When the hexagonal intermetallic Mn5Rh(10-10) surface in P-62m (film 15.1 angstroms in thickness) is calculated with WC, the vacuum work function is 4.39 eV.

When a Ga atom occupying a Ge lattice site (Ga(Ge)) in tetragonal CdZnSiGeAs4 in I-4 (1-in-5 replacement) is calculated with HSE06, the computed widest DOS gap near the Fermi level EF is 1.293 eV and the computed energy gap between occupied and unoccupied states is 0.000 eV.

We ran HSE06 on a neutral K-site vacancy (V(K)) (site 2 of 2) in trigonal potassium tantalum iron oxide K3Ta2FeO9 in P-3m1 (periodic cell with 30 atoms) and found that its computed widest DOS gap near the Fermi level EF is 0.769 eV, its computed energy gap between occupied and unoccupied states is 0.000 eV, its net magnetic moment of the simulation cell (spin only) is 7 μB and its maximum local spin moment is 2.742 μB.

When an As atom occupying a Si lattice site (As(Si)) in akimotoite (MgSiO3) in R-3 (1-in-8 replacement) is calculated with HSE06, the computed widest DOS gap near the Fermi level EF is 3.471 eV, the computed energy gap between occupied and unoccupied states is 1.526 eV, the net magnetic moment of the simulation cell (spin only) is 1 μB and the maximum local spin moment is 0.267 μB. Measurements on undoped MgSiO3 (enstatite, Pbca) find a band gap of 8.8 eV (300 K, normal-incidence specular reflectance).